{"compound": "Ag2PdY3(110) surface", "space_group": "#123", "system": "d_slab = 7.5 Å", "method": "vdW-DF3-opt2", "remark": "doubtful: it includes the strain energy of another functional's geometry", "surface energy per unit area [J m⁻²]": 1.19}